Simulation summary

WC gives the (110) face of WRh (P4/mmm) (5.8 Å thick layer) (remark: doubtful: it includes the strain energy of another functional's geometry) a surface energy γ of 3.62 J/m2.

MACE-MPA-0 (machine-learned potential) gives the (11-20) face of diyttrium carbide (P-3m1) (8.9 Å thick layer) a surface energy γ of 1.12 J/m2.

HSE03 predicts that the (110) face of ordered Mg0.5Zn0.5S (Pmn2_1) (10.1 Å thick layer) (remark: doubtful: it includes the strain energy of another functional's geometry) has a surface energy γ of 0.48 J/m2.

DFT-HSE06 predicts that the (010) face of Nb2VSe4 (C2/m) (6.9 Å thick layer) (remark: not the ground state; doubtful: it includes the strain energy of another functional's geometry) has a surface energy γ of 0.84 J/m2.

DFT-PBEsol predicts that the (110) surface of Co2NiCu2 (I4mm) (6.9 Å film) has a surface energy γ of 2.40 J/m2.

DFT (LDA) gives the (100) face of Ti3Sn (I4/mmm) (8.0 Å thick layer) (remark: doubtful: it includes the strain energy of another functional's geometry) a surface energy γ of 1.90 J/m2.

DFT-PBEsol gives the (100) surface of Sr2HgAsSb (Cmc21) (4.6 Å film) a surface energy γ of 0.70 J/m2.

SCAN gives the (11-20) face of MgPbSSe (P-6m2) (6.0 Å thick layer) (remark: doubtful: it includes the strain energy of another functional's geometry) a surface energy γ of 0.58 J/m2.

DFT-HSE06 predicts that the (100) face of KLiS (P4/nmm) (17.1 Å thick layer) has a surface energy γ of 0.44 J/m2.

DFT-PBEsol gives the (10-11) face of Rh4Co (R-3m) (6.9 Å thick layer) a surface energy γ of 2.76 J/m2.

DFT-r2SCAN predicts that the (11-20) face of Be6NiZn (R-3m) (3.7 Å thick layer) has a surface energy γ of 1.74 J/m2.

MACE-MPA-0 (machine-learned potential) predicts that the (11-20) face of SrMgAg2Zn2 (P-3m1) (6.8 Å thick layer) has a surface energy γ of 0.70 J/m2.

SevenNet-l3i5 (machine-learned potential) gives the (110) face of MgMo4Ir5 (P4/mmm) (7.8 Å thick layer) a surface energy γ of 2.39 J/m2.

r2SCAN+SOC predicts that the (010) face of TaNb2W2Mo (Amm2) (4.5 Å thick layer) has a surface energy γ of 2.87 J/m2.

GAM gives the (11-20) surface of KZnP (P63/mmc) (4.0 Å film) (remark: doubtful: it includes the strain energy of another functional's geometry) a surface energy γ of 0.33 J/m2.

PET-MAD-S 1.6 (machine-learned potential) gives the (110) face of ScPdIn2 (C2/m) (9.0 Å thick layer) a surface energy γ of 1.05 J/m2.